{"formula": "amorphous InGaZnO4 (a-InGaZnO4)", "case": "O atom (bonded to 2 In and 1 Ga; 2.79 Å from the defect) at an O vacancy holding one H (charge +1; as H on metal; the missing O was bonded to 1 In, 1 Ga and 1 Zn; nearest metals In at 1.9 Å, Ga at 2.3 Å, Zn at 2.4 Å, In at 2.8 Å and In at 3.4 Å)", "xc": "r2SCAN", "remark": "not checked against measurements; a learned potential made the glass; without the cell's charged background, about 0.2 eV higher per unit of positive charge; with the core hole its sign may differ", "O 1s BE shift (initial state only) vs. mean O BE of the defect-free film [eV]": 0.34, "O 1s BE shift (initial state only, same atom, defective minus pristine) [eV]": 0.47}